Calculated properties

With PET-OMat-S (machine-learned potential), we obtain for GeSi4C7 in Amm2 (remark: doubtful: it includes the strain energy of another functional's geometry) a formation energy per atom of 0.95 eV atom⁻¹.